Computed values

When the recoil ejection of O from the surface of (001)-oriented fluorinated monoclinic HfO$_2$ with 7.6 bridging F per nm² (kick 50° from the outward normal at a random open azimuth to the O atom, which has 2 O-Hf bonds to the surface and lies 0.21 Å below the highest atom, 1.06 nm² cell at 0 K) is calculated with r2SCAN+rVV10 on r2SCAN geometries (remark: not checked against measurements), the frozen-atom removal energy (to take neutral O far away with every atom frozen) is 9.86 eV.